Calculated properties

## BiNaO6Zr2 (space group C2/m), neutral missing zirconium atom, 30-atom simulation cell
HSE06 results
mean outward shift of the defect site's first shell of neighbours: 0.395 Å
largest shift of a host atom: 2.005 Å

## CGeSi2 (space group Pm), neutral missing silicon atom (site 3 of 8), 32-atom simulation cell
HSE06 results
density of states within about 0.4 eV of the Fermi level: 0.151 states/eV per atom

## ZrAuGa, (11-20) film, about 9 Å thick, with Cu for the outermost Au
HSEsol results
density of states within about 0.2 eV of the Fermi level: 0.560 states/eV per atom

## AlGa6Y (space group P4/mmm), neutral missing gallium atom (site 1 of 2), vs. pure elements, 64 atoms/cell
PBEsol results
formation energy: 0.85 eV

## ordered LaAs0.5Sb0.5 (space group R-3m)
PBEsol results
density of states within about 0.4 eV of the Fermi level: 0.213 states/eV per atom

## Hf3Y2Zn2 (space group R3m)
PBEsol results
density of states within about 0.4 eV of the Fermi level: 0.698 states/eV per atom

## Mo2S8SnTa (space group P-6m2), neutral missing sulfur atom (site 4 of 4), vs. pure elements, 36 atoms/cell
SCAN+rVV10 results
remark: doubtful: it includes the strain energy of another functional's geometry
formation energy: 2.87 eV

## In4Ga3Sb7 (space group R3), Te substituting for Sb (site 2 of 3), 1 in 14
optB88-vdW results
calculated gap between filled and empty levels: 0.000 eV